DFT results

formula; space group; case; method; QTAIM atomic charge of Si in the ground state [e]; Δq_Bader(Si) relative to the pristine bulk [e]
4H-SiC; P63mc; C on Si's site next to vanadium (V, which isn't a vacancy) on Si's site, 4H polytype, charge +1, on the Si site with 4 C at 1.88 to 1.89 Å and the Si site with 4 C at 1.89 to 1.90 Å, atom: Si with 4 C at 1.87 to 1.92 Å, 3.0 Å from the defect; r2SCAN; 2.70; -0.04